{"formula": "ordered Hf0.875Zr0.125O2", "sg": "P1, triclinic", "case": "native Hf interstitial", "xc": "r2SCAN with HSE06 band edges", "ZPL for capture of a valence-band hole (initial charge state +3) [eV]": 3.91, "lattice reorganization energy λ (h⁺ capture, initial q = +3) [eV]": 1.18, "⟨ħω⟩ (h⁺ capture, initial q = +3) [meV]": 62, "HR factor S, lower limit (h⁺ capture, charge state +3)": 19.0, "classical activation barrier to radiationless hole capture at a centre of charge +3 [eV]": 1.58, "peak photon energy emitted if hole capture by the +3 charge state is radiative [eV]": 2.73}
{"formula": "C32H22F10N2O6", "sg": "P-1", "case": "S on F's site, site 2i at 0.26 0.74 0.56", "xc": "r2SCAN+rVV10 with HSE06 band edges", "ZPL for capture of a valence-band hole (initial charge state -1) [eV]": 2.18, "lattice reorganization energy λ (h⁺ capture, initial q = -1) [eV]": 0.23, "⟨ħω⟩ (h⁺ capture, initial q = -1) [meV]": 105, "classical activation barrier to radiationless hole capture at a centre of charge -1 [eV]": 4.19, "peak photon energy emitted if hole capture by the -1 charge state is radiative [eV]": 1.95, "300 K emission peak width (FWHM) for capture of a VBM hole by the -1 charge state [eV]": 0.37}
{"formula": "Br2LaS2Sb", "sg": "P21/c, monoclinic", "case": "vacant Sb site, Wyckoff 4e, x = 0.23, y = 0.66, z = 0.95", "xc": "r2SCAN+rVV10 with HSE06 band edges", "zero-phonon line energy E_ZPL for capture of an electron by the defect with charge +1 [eV]": 1.61, "relaxation energy E_rel (electron capture, initial charge +1) [eV]": 1.00, "mean phonon energy ħω for electron capture at q = +1 [meV]": 15, "lower bound to the Huang-Rhys S factor for electron capture at a centre in charge state +1": 65.7, "classical barrier for nonradiative electron capture in the +1 charge state [eV]": 0.09, "luminescence band maximum for radiative capture of an electron by the defect with charge +1 [eV]": 0.61}
{"formula": "CdSiAsP", "sg": "Cc", "case": "Cd vacancy", "xc": "r2SCAN with HSE06 band edges", "zero-phonon line energy E_ZPL for capture of an electron by the defect with charge +2 [eV]": 1.37, "relaxation energy E_rel (electron capture, initial charge +2) [eV]": 0.45, "luminescence band maximum for radiative capture of an electron by the defect with charge +2 [eV]": 0.92, "emission bandwidth at 300 K for electron capture by a center of charge +2 [eV]": 0.37}
{"formula": "Sr3(BO3)P", "sg": "P63/mmc", "case": "P vacancy", "xc": "r2SCAN with HSE06 band edges", "zero-phonon line energy E_ZPL for capture of an electron by the defect with charge +2 [eV]": 1.94, "relaxation energy E_rel (electron capture, initial charge +2) [eV]": 0.54, "mean phonon energy ħω for electron capture at q = +2 [meV]": 43, "lower bound to the Huang-Rhys S factor for electron capture at a centre in charge state +2": 12.6, "classical barrier for nonradiative electron capture in the +2 charge state [eV]": 0.91, "luminescence band maximum for radiative capture of an electron by the defect with charge +2 [eV]": 1.40}
{"formula": "NaBr·2H2O", "sg": "P21/c, monoclinic", "case": "O antisite on the Br site", "xc": "r2SCAN+rVV10 with HSE06 band edges", "remark": "further charges may be stable", "zero-phonon line energy E_ZPL for capture of an electron by the defect with charge 0 [eV]": 3.94, "relaxation energy E_rel (electron capture, initial charge 0) [eV]": 2.89, "mean phonon energy ħω for electron capture at q = 0 [meV]": 82, "classical barrier for nonradiative electron capture in the 0 charge state [eV]": 0.09}
{"formula": "Bi4Ta2O11", "sg": "P-1", "case": "Ta on Bi's site, site 2i at 0.25 0.87 0.02", "xc": "r2SCAN with HSE06 band edges", "remark": "further charges may be stable", "ZPL for capture of a valence-band hole (initial charge state +1) [eV]": 3.02, "lattice reorganization energy λ (h⁺ capture, initial q = +1) [eV]": 0.93, "⟨ħω⟩ (h⁺ capture, initial q = +1) [meV]": 48, "HR factor S, lower limit (h⁺ capture, charge state +1)": 19.3, "classical activation barrier to radiationless hole capture at a centre of charge +1 [eV]": 1.18, "peak photon energy emitted if hole capture by the +1 charge state is radiative [eV]": 2.09}
{"formula": "O3PbTe", "sg": "P41, tetragonal", "case": "Te antisite on the Pb site", "xc": "r2SCAN with HSE06 band edges", "ZPL for capture of a valence-band hole (initial charge state -2) [eV]": 2.46, "lattice reorganization energy λ (h⁺ capture, initial q = -2) [eV]": 0.73, "peak photon energy emitted if hole capture by the -2 charge state is radiative [eV]": 1.73, "300 K emission peak width (FWHM) for capture of a VBM hole by the -2 charge state [eV]": 0.51}